Ta$_{6}$Al$_{7}$ (R-3m), -1% uniaxial strain along [11-20] by PET-OMat-S (machine-learned potential) -> volume 16.2 Å³ per atom
SrMg$_{2}$Hg$_{6}$ (Immm), +2.4% biaxial strain in the (001) plane by r2SCAN meta-GGA -> volume 25.6 Å³ per atom